{"compound": "cubic Cd3F8Sr", "space_group": "Pm-3m, #221", "method": "PET-MAD-S 1.6 (machine-learned potential)", "formation enthalpy [eV per atom]": -2.94}
{"compound": "AsGa", "system": "(110) slab, slab thickness = 16.1 Å", "method": "SCAN", "calculated E_gap [eV]": 1.09, "measured": "bulk AsGa (cubic, F-43m): band gap = 1.4 eV (298 K)"}
{"compound": "monoclinic Ir3La", "space_group": "C2/m, #12", "system": "point defect C(i)^0, cell size N_atoms = 36", "method": "DFT-PBEsol", "displacement d_max of the most displaced host atom [Å]": 0.336}
{"compound": "trigonal B3N2P", "space_group": "P3m1, #156", "system": "point defect V(B)^0 (next to 4 N), relative to the pure elements, supercell of 24 atoms", "method": "r²SCAN+rVV10", "remark": "doubtful: it includes the strain energy of another functional's geometry", "defect formation energy [eV]": 3.18}
{"compound": "MnP-type NiSi", "space_group": "Pnma", "system": "(001) surface, 5.6 Å film", "method": "DFT-PBE", "surface energy per unit area [J/m2]": 1.86}
{"compound": "delafossite CuEuO2", "method": "DFT-PBE", "electronic DOS in a window of about ±0.2 eV centered on the Fermi energy [states/eV per atom]": 1.084, "⟨vF⟩ [10⁵ m/s]": 0.985, "spin polarization P close to the Fermi level [%]": 100, "largest on-site spin moment [μB]": 6.114}
{"compound": "trigonal CsMo2O8Sc", "space_group": "P-3m1, #164", "method": "DFT-PBE", "cell parameter a [Å]": 5.881, "c-axis length [Å]": 8.398, "calculated density [g/cm^3]": 3.286, "average nearest-neighbor distance [Å]": 1.932, "mean bond length at the Mo site for 4-fold coordination [Å]": 1.776}
{"compound": "rhombohedral AsGa5N2P2", "space_group": "R3m, #160", "system": "point defect V(P)^0 (site 2 of 2), cell size N_atoms = 40", "method": "DFT-r2SCAN", "electronic DOS in a window of about ±0.4 eV centered on the Fermi energy [states/eV per atom]": 0.108}